In3RhGa2 in Immm was studied in optB86b-vdW (remark: doubtful: it includes the strain energy of another functional's geometry), where its enthalpy of formation equals -0.1 eV/atom.
Ba3W2O9 in R-3m was studied in PBEsol, where its enthalpy of formation equals -2.8 eV/atom.
Within r2SCAN, ZrSeH2 in R3m is found to have an enthalpy of formation of -0.9 eV/atom.
LiAuTe2 in P3m1 was studied in SevenNet-l3i5 (machine-learned potential), where its enthalpy of formation equals -0.2 eV/atom.
Li2InCl3 in Immm was studied in r²SCAN+SOC, where its enthalpy of formation equals -1.7 eV/atom.
Sr4Mn4SnGe3 in I4mm was studied in r2SCAN (remark: not the ground state; doubtful), where its enthalpy of formation equals -0.5 eV/atom.
Within r2SCAN, K3NaC4N4 in Fmm2 is found to have an enthalpy of formation of -0.4 eV/atom.
Within r²SCAN+rVV10, Mg3ZnTe4 in I-42m is found to have an enthalpy of formation of -0.9 eV/atom.
Within PBEsol, BaVN3 in Cmcm is found to have an enthalpy of formation of -0.9 eV/atom.
Hf2TaNbS4Se4 in C2/m was studied in HSE06+D3(BJ), where its enthalpy of formation equals -1.3 eV/atom.
K2Sb2STe2Se in P1 was studied in r²SCAN+SOC, where its enthalpy of formation equals -0.7 eV/atom.
Ba3SrSi8 in R32 was studied in PBEsol, where its enthalpy of formation equals -0.4 eV/atom.
Ta8Co2SiGe in P422 was studied in PET-OMat-S (machine-learned potential), where its enthalpy of formation equals -0.3 eV/atom.
BeB2C2 in Pnnm was studied in PBEsol, where its enthalpy of formation equals 0.0 eV/atom.
Ti3Pt in Pm-3n was studied in HSE06, where its enthalpy of formation equals -0.7 eV/atom.
Within LDA, TaInO2 in R-3m is found to have an enthalpy of formation of -2.0 eV/atom.
Within r2SCAN, SnGe4C7 in P3m1 is found to have an enthalpy of formation of 0.8 eV/atom.
Sr2Ag4Ga2SnSi in C2 was studied in optPBE-vdW, where its enthalpy of formation equals -0.3 eV/atom.
trisodium phosphide in P6/mmm was studied in PET-OMat-S (machine-learned potential), where its enthalpy of formation equals -0.3 eV/atom. Experiment gives Na3P (Na3As type, P63/mmc) a formation enthalpy of -32 kcal/mol.
LiHTe in P2_1/m was studied in RPA@r²SCAN (remark: doubtful: it includes the strain energy of another functional's geometry), where its enthalpy of formation equals -0.4 eV/atom.
Cd3Hg2SeTe4 in I-4m2 was studied in PBEsol, where its enthalpy of formation equals -0.3 eV/atom.
HfZnNi in I4mm was studied in PET-OMat-S (machine-learned potential), where its enthalpy of formation equals -0.3 eV/atom.
InB4N3P2 in Imm2 was studied in PBEsol, where its enthalpy of formation equals 0.0 eV/atom.
Within SevenNet-l3i5 (machine-learned potential), K2GeF2Cl4 in I4/mmm is found to have an enthalpy of formation of -1.9 eV/atom.
Within r²SCAN+SOC, Mg3PtZn2 in P4/mmm is found to have an enthalpy of formation of -0.4 eV/atom.
Ru3Ir in P-6m2 was studied in LDA, where its enthalpy of formation equals 0.0 eV/atom.
ScGeSbSe4 in R3m was studied in rVV10, where its enthalpy of formation equals -0.7 eV/atom.
Within r²SCAN+D3(BJ), GaAsSe4 in P-42c is found to have an enthalpy of formation of -0.3 eV/atom.
Within SOGGA11, AlPdNiIn in F-43m is found to have an enthalpy of formation of -0.4 eV/atom.
Within LDA, NaBrF2 in P6_3/mmc is found to have an enthalpy of formation of -1.9 eV/atom.
ZrTi3C2 in Pm was studied in N12, where its enthalpy of formation equals -0.6 eV/atom.
Within LDA, Hf2PSe2 in R-3m is found to have an enthalpy of formation of -1.4 eV/atom.